DFT results

| compound | symmetry | method | remark | result | experiment |
|---|---|---|---|---|---|
| Y2V4Si3C3 | C2/c | DFT-r2SCAN | - | magnetization M 0.05 Bohr magnetons per atom | - |
| Ba<sub>6</sub>In<sub>2</sub>OF | Fm-3m | r2SCAN+rVV10 | - | optical absorption per unit volume of a small spherical particle in water between 400 and 700 nm 29 μm²/μm³; optical absorption per unit volume of a small spherical particle in water between 700 and 1350 nm 8.6 μm²/μm³ | - |
| Sc<sub>3</sub>CuZn<sub>2</sub> | Cmmm | DFT-r2SCAN | - | Fermi-level DOS projected onto Sc 3d orbitals (per eV per Sc atom) 1.03; Fermi-level DOS projected onto Cu 3d orbitals (per eV per Cu atom) 0.11; Fermi-level DOS projected onto Zn 3d orbitals (per eV per Zn atom) 0.019 | - |
| Fr<sub>2</sub>TbAgBr<sub>6</sub> | Fm-3m | r2SCAN+rVV10 | 4f levels left out | calculated bandgap energy 3.78 eV | - |
| Ca<sub>2</sub>ZrPt<sub>3</sub>Ge<sub>4</sub> | P-4m2 | DFT-r2SCAN | - | magnitude of e²qQ/h at the Zr site 10.4 MHz; maximum zirconium nuclear quadrupole resonance (NQR) frequency 3.13 MHz | - |
| Au6Bi5 | Cmmm | DFT-r2SCAN | - | electronic DOS at the Fermi energy 0.40 per eV per atom | - |
| Mg2IrAg | P4/mmm | DFT-r2SCAN | - | Fermi-level DOS projected onto Ir 5d orbitals (per eV per Ir atom) 0.30; Fermi-level DOS projected onto Ag 4d orbitals (per eV per Ag atom) 0.033 | - |
| TaNbAl<sub>6</sub> | P4/mmm | DFT-r2SCAN | - | DOS at E<sub>F</sub> with SOC 0.12 per eV per atom; spin-orbit-corrected cohesive energy E<sub>coh</sub> 4.85 eV per atom | - |
| SrAlGeF | P4/nmm | DFT-r2SCAN | - | V<sub>zz</sub>(Sr) 1.61 ×10²¹ V/m²; asymmetry parameter of the electric field gradient at Sr 0.00; magnitude of e²qQ/h at the Sr site 11.9 MHz; maximum strontium nuclear quadrupole resonance (NQR) frequency 1.98 MHz; V<sub>zz</sub>(Al) -0.15 ×10²¹ V/m²; asymmetry parameter of the electric field gradient at Al 0.00 | - |
| FeSn<sub>2</sub>O<sub>2</sub>Cl<sub>2</sub> | C2/m | r2SCAN+U+rVV10 shifted to the HSE06 gap | - | direct absorption edge (α = 1 μm⁻¹) 3.02 eV; calculated onset energy in excess of the band gap E<sub>g</sub> 0.20 eV; direct absorption edge (α = 10 μm⁻¹) 3.59 eV; α<sub>dir</sub>(589 nm) 0.00 per μm; ideal solar cell efficiency for a 0.5 μm thick absorber with direct absorption only 4.0 % | - |
| AgAuIn<sub>2</sub>Se<sub>4</sub> | I-42m | r2SCAN+rVV10 | - | Fermi-level DOS projected onto Ag 4d orbitals (per eV per Ag atom) 0.006; Fermi-level DOS projected onto Au 5d orbitals (per eV per Au atom) 0.010; Fermi-level DOS projected onto In 5s orbitals (per eV per In atom) 0.00; Fermi-level DOS projected onto In 5p orbitals (per eV per In atom) 0.00; Fermi-level DOS projected onto Se 4p orbitals (per eV per Se atom) 0.009 | - |
| barium disilicate (BaSi<sub>2</sub>O<sub>5</sub>) | C2/c | DFT-r2SCAN | - | rigidity modulus 34.6 GPa; modulus of elasticity 86.2 GPa; Poisson's ratio σ 0.24; D<sub>calc</sub> 3.72 g/cm^3; bulk modulus (K) 55.2 GPa; universal elastic anisotropy (A<sub>U</sub>) 0.20 | BaSi2O5 (amorphous): density 3.734 g/cm³ |